Simulation summary

crystal	symmetry	method	mean Ba Bader volume [Å3]	mean Pd Bader volume [Å3]	mean Bi Bader volume [Å3]	mean P Bader volume [Å3]
BiPd4BaP2	P4/mmm	DFT-r2SCAN	26.7	19.6	24.2	21.1